Simulation summary

Compound	System	Functional	Result
zinc monoxide	carbon substituting for oxygen (CO)	DD-RSH-CAM	d_min(C–Zn), q = 0 2.02 angstrom; C off-site displacement, q = 0 0.05 angstrom; d_min(C–Zn), q = -1 1.97 angstrom; C off-site displacement, q = -1 0.04 angstrom
zinc telluride	carbon substituting for tellurium (CTe)	DD-RSH-CAM	d_min(C–Zn), q = 0 2.01 angstrom; C off-site displacement, q = 0 0.60 angstrom; d_min(C–Zn), q = -1 2.02 angstrom; C off-site displacement, q = -1 0.10 angstrom; d_min(C–Zn), q = -2 1.98 angstrom; C off-site displacement, q = -2 0.01 angstrom
zinc monoselenide	carbon substituting for selenium (CSe)	DFT-HSE06	d_min(C–Zn), q = 0 2.06 angstrom; C off-site displacement, q = 0 0.10 angstrom; d_min(C–Zn), q = -1 1.98 angstrom; C off-site displacement, q = -1 0.08 angstrom; d_min(C–Zn), q = -2 1.95 angstrom; C off-site displacement, q = -2 0.02 angstrom